Calculated properties

Within rev-vdW-DF2, the band of the bend of GeH bonded to three Si (2 modes per cell) at the reacting site after the step Cl* + H* → HCl(g) (with one atom from each of two neighbouring top atoms that aren't dimerised (SiH-Cl and GeH-H); each site atom also has an outer H) on otherwise H-covered Si(001)-2×1 (2.4 nm² cell) (remark: not checked against measurements; the product may have lower forms) is found to have an infrared intensity (per cell, field normal to the surface) of 0.4 km/mol.